compound  space group  case  theory  remark  calculated band gap [eV]
Zr₂Pt₃Se₁₀  No. 12  -  HSE06+D3(BJ)  -  0.99
LiAg₃Hg₂Si₂Se₈  No. 1  -  DFT-HSE06  -  1.22
TiPt₃S₃Te₄Se  No. 8  -  r2SCAN+D3(BJ)  -  0.00
ordered Sr₀.₈Ca₀.₂S  No. 139  -  r2SCAN+rVV10  -  2.81
Zr₂Ta₃Ge₄  No. 14  -  DFT-PBEsol  -  0.00
BiAlO₃  No. 54  -  DFT-PBEsol  -  2.21
Ba₂SbSnP  No. 11  (100) surface, film 22.1 angstroms in thickness  DFT-HSE06  -  0.53
GdPt₂In  No. 194  (10-10) surface, film 3.9 angstroms in thickness  DFT-r2SCAN  -  0.00
MgB2F8  C2/m  -  HSE06+D3  doubtful  10.69
BaAg₂Te₂  No. 62  -  DFT-PBEsol  -  0.67
ordered Hg₀.₅Zn₀.₅Se  -  (100) slab, t_film ≈ 11 Å, surface ∥ parent {10-10}_hex  DFT-HSE06  -  1.75
PtPd₂Al  No. 140  (101) surface, film 6.7 angstroms in thickness  DFT (LDA)  -  0.00
MoMn2B4  Immm  -  DFT-HSE06  -  0.00
YPt₅Al₂  No. 139  (100) surface, film 4.1 angstroms in thickness  DFT-HSE06  -  0.00
ordered AlP₀.₅As₀.₅  No. 122  -  DFT-HSE06  -  2.15
Na₂Cu₂CrTe₄  No. 12  (010) surface, film 7.9 angstroms in thickness  DFT (LDA)  -  0.00
SrHOBr  No. 12  -  DFT-HSE06  -  5.68
MoVS₃Se  No. 8  two-dimensional structure, 1L  HSE06+D3(BJ)  -  0.00
ordered Sr₃Hg₂Sn₀.₅Ge₁.₅  No. 5  -  DFT (LDA)  -  0.00
Y3ScAg2  P4/mmm  -  mBEEF  -  0.00
Zr5Te4  I4/m  (101) surface, 14.3 Å film  SG4  -  0.00
Hf₄SnS₁₀  No. 12  two-dimensional structure, 1L  HSE06+D3  -  1.91
TaNbSbO7F  Amm2  -  B3PW91  -  3.46
PdTa₂Te₆  No. 12  -  DFT-r2SCAN  -  0.00